{"formula": "Rb2SnP2", "sg": "Ibam", "xc": "DFT (r2SCAN)", "elastic shear modulus [GPa]": 9, "elastic modulus [GPa]": 23}
{"formula": "KNb5O8", "sg": "C2/m", "xc": "DFT (r2SCAN)", "E_form [eV/atom]": -2.49}